Computed values

We ran DFT (r2SCAN) on MgCo10Zn4Si5 (space group P4/mmm) and found that its average volume per atom is 11.1 Å3/atom. We ran DFT (r2SCAN) on the neutral O vacancy in brownmillerite-type dicalcium aluminate and found that its vacancy-induced change in total magnetic moment is 0.00 μ_B. When GeMn3Ti2 (space group #194) is calculated with DFT (r2SCAN), the ΔHf is -0.29 eV per atom. We ran the study of adsorption in HSE06 (starting from r²SCAN's structures) on AsGaOsPdTe2 (1 0 0) (space group #14) (slab: large) and found that its energy of adsorption of CO from the Heyd–Scuseria–Ernzerhof (HSE06) functional is -0.67 eV.